According to r2SCAN+rVV10, Sr2LaBiO6 [P21/c] has an elongation of the equilibrium crystal shape of 1.01, an equilibrium morphology flatness of 1.07, a relative area of the most exposed facet family in the Wulff construction of 29 %, an area-averaged γ of the equilibrium crystal shape (ECS) of 1.13 J m-2, a 5 nm particle formation energy of -2.515 eV/atom and a sphericity of the Wulff shape of 0.935.

According to r2SCAN, the orthorhombic Rh8Zn5B4 (150) surface [Cmmm, orthorhombic] has a workfunction of 4.35 eV.

According to the study of a defect in HSE06 (with r2SCAN+rVV10's lattice and size correction), silicon incorporated on the boron sublattice in monoclinic BiAl(BO3)2 [C2, monoclinic] has a HSE06 defect acceptor level above the VBM of 4.26 eV, a deepest defect level from the nearest band edge (HSE06) of 1.38 eV and a Si donor level below the conduction band minimum (HSE06) of 1.38 eV.

According to HSE06, monoclinic Li2NiSnO4 [P2/m, monoclinic] has a computed VBM–CBM gap of 3.87 eV.

At the r2SCAN level, Ca3Pd2Zn2P4 [P-3m1] shows a crystal density of 4.54 g/cc, a signed distance to the hull of all other phases (positive above) of 14 meV/atom, a cohesive energy of the solid of 3.80 eV/atom and a DOS(E_F) of 0.27 per eV per atom.

At the r2SCAN level, rhombohedral Ti2Ta2NbC5 [R3m, rhombohedral] shows a formation energy per atom of -0.81 eV/atom.

At the r2SCAN level, orthorhombic RbAu3Ga2 [Pnma, orthorhombic] shows a formation energy per atom of -0.36 eV/atom.

When MnNiSi (Pnma) is measured, the saturation moment per atom is 0.837 μB (orthorhombic Co2P type, powder, Faraday method). According to r2SCAN+rVV10, TiNiSi-type MnNiSi has a net magnetization of 1.01 μ_B/atom.

According to r2SCAN, monoclinic Sr3IrZn3 [C2/m, monoclinic] has a volume of 27.0 Å3/atom.

According to r2SCAN, monoclinic MgCo16Ru47 [Cm, monoclinic] has a formation energy per atom of 0.13 eV/atom.

According to r2SCAN+rVV10, orthorhombic Er5As4Se [Immm, orthorhombic] has a volume of 23.3 Å3/atom.

According to HSE06, trigonal CaRu2O6 [P-31m, trigonal] has a computed VBM–CBM gap of 2.36 eV.